Simulation summary

Q: What does r2SCAN+rVV10 give for TeSe2 [R-3m]?
A: The Te 5s electron count per atom (filled states) is 2.0, the band center ε_5s − E_VBM of occupied Te states is -11.59 eV, the Te 5p electron count per atom (filled states) is 3.2, the Se 4p electron count per atom (filled states) is 4.4 and the band center ε_4p − E_VBM of occupied Se states is -2.64 eV.

Q: What does r²SCAN give for rhombohedral Mn2RhN [#160]?
A: The Fermi-level DOS projected onto Mn 3d orbitals (per eV per Mn atom) is 0.37, the Fermi-level DOS projected onto Rh 4d orbitals (per eV per Rh atom) is 0.73 and the Fermi-level DOS projected onto N 2p orbitals (per eV per N atom) is 0.20.

Task: estimate the r2SCAN+U result for MnUF6·3H2O [C2/c].
Answer: main component V_zz of the EFG tensor at Mn 2.15 ×10²¹ V/m², asymmetry parameter η of the Mn EFG tensor 0.23, abs(C_Q) for Mn 17.2 MHz and highest ν_NQR(Mn) 5.10 MHz

Task: estimate the r2SCAN+rVV10 shifted to the HSE06 gap result for monoclinic C7H16N8O4S2 [#5].
Answer: n_b(589 nm) 1.65, index of refraction at 16° to the a-axis for a wavelength of 589 nm 1.84 and n at 589 nm along the indicatrix axis 46° from the crystallographic c axis 1.88

Task: estimate the r²SCAN result for Ba2In2Si3O10S [Pca21].
Answer: electron DOS mass m_de 0.46 mₑ, effective density of states at the conduction band edge at 300 K 7.8e+18 cm⁻³, spacing of the two lowest CBs 0.12 eV, hole effective mass m_h* 23 mₑ, valence-band density-of-states effective mass 14 mₑ and N_V (300 K) 1.3e+21 cm⁻³

Task: estimate the r²SCAN result for tetragonal Y2MgGe2 [#127].
Answer: unscreened Drude plasma energy 2.69 eV, minimum unscreened ħω_p over polarizations 2.35 eV, energy of the lowest plasmon mode 14.73 eV, absorptance averaged over the solar spectrum in the opaque limit 54 %, T_lum (film thickness 10 nm) 22 % and spectral width of the hyperbolic regime 0.00 eV

Q: What does r²SCAN give for Zr2Au3Ga [Fmmm]?
A: The reflectance (λ = 450 nm) is 55 %, the reflectance (λ = 550 nm) is 60 %, the reflectance (λ = 633 nm) is 59 % and the reflectance (λ = 650 nm) is 59 %.

Task: estimate the HSE result for orthorhombic TlAgUS3 [#63].
Answer: calculated bandgap 2.0 eV

Q: What does r²SCAN give for LaMg2InSn [Cmcm]?
A: The In 5p electron count per atom (filled states) is 2.5, the In 5p-band center vs. E_F (occupied states) is -2.01 eV, the Sn 5s electron count per atom (filled states) is 1.5, the Sn 5s-band center vs. E_F (occupied states) is -7.66 eV, the Sn 5p electron count per atom (filled states) is 3.4 and the Sn 5p-band center vs. E_F (occupied states) is -2.79 eV.

Task: estimate the r²SCAN result for trigonal Sc2ZrN3 [#164].
Answer: Fermi-level DOS projected onto Sc 3d orbitals (per eV per Sc atom) 0.17, Fermi-level DOS projected onto Zr 4d orbitals (per eV per Zr atom) 0.42 and Fermi-level DOS projected onto N 2p orbitals (per eV per N atom) 0.064

Task: estimate the r²SCAN result for trigonal PbGaSbO6 [#163].
Answer: effective mass of electrons 0.15 mₑ

Q: What does r²SCAN give for orthorhombic Sr2RhSi3 [#69]?
A: The L* value is 70, the redness (a*) is 8, the CIE b* is 4 and the CIELAB chroma C* is 9.